Calculated properties

Ta9Ir [C2/m], under uniaxial strain of -1% in the [010] direction; DFT (PBEsol); density of electronic states g(E) within roughly 0.2 eV on either side of the Fermi level 0.918 states/eV per atom; ΔE vs. the undeformed cell 1.087 meV per atom; uniaxial tensile stress (negative in compression) -1.846 GPa
MnPd5P [P4/mmm]; TASK; density of electronic states g(E) within roughly 0.2 eV on either side of the Fermi level 0.236 states/eV per atom; electron spin polarization in an energy window around EF 36.28 %; largest atomic spin magnetic moment 4.341 Bohr magnetons
SrPdTl [P-62m]; MS0 (remark: doubtful); density of electronic states g(E) within roughly 0.2 eV on either side of the Fermi level 0.405 states/eV per atom
CoPtCu5 [R3m]; TM; density of electronic states g(E) within roughly 0.2 eV on either side of the Fermi level 0.453 states/eV per atom; electron spin polarization in an energy window around EF -27.33 %; largest atomic spin magnetic moment 1.762 Bohr magnetons
Y2Ni2CGe2 [C2/m]; BEEF-vdW; density of electronic states g(E) within roughly 0.2 eV on either side of the Fermi level 0.708 states/eV per atom
CuSb [P21/m], at 8 GPa; DFT (LDA); density of electronic states g(E) within roughly 0.2 eV on either side of the Fermi level 0.386 states/eV per atom; Fermi-surface average of vF 9.986 10⁵ m/s
RbMnSe2 [I-4m2]; DFT (LDA); density of electronic states g(E) within roughly 0.2 eV on either side of the Fermi level 0.486 states/eV per atom; Fermi-surface average of vF 3.052 10⁵ m/s; electron spin polarization in an energy window around EF 76.79 %; largest atomic spin magnetic moment 3.418 Bohr magnetons; magnetocrystalline anisotropy per atom (positive favours an easy axis over an easy plane) 0.054 meV per atom; MCA energy density (+ easy axis, − easy plane) 0.339 MJ/m³
Ti7Te [Fm-3m]; BEEF-vdW; density of electronic states g(E) within roughly 0.2 eV on either side of the Fermi level 1.410 states/eV per atom
ZrCu2Sb [P63/mmc]; hybrid DFT (HSE06); density of electronic states g(E) within roughly 0.2 eV on either side of the Fermi level 0.464 states/eV per atom
Sr2CuO3 (distrontium copper trioxide) [Immm], (100) in-plane biaxial strain of +3%; r2SCAN+D3(BJ); density of electronic states g(E) within roughly 0.2 eV on either side of the Fermi level 0.122 states/eV per atom
Zr3Ga3Al2 [Pmmm]; DFT (PBEsol); density of electronic states g(E) within roughly 0.2 eV on either side of the Fermi level 0.500 states/eV per atom
Ag2CuSbTe4 [I-4]; LAK; density of electronic states g(E) within roughly 0.2 eV on either side of the Fermi level 0.120 states/eV per atom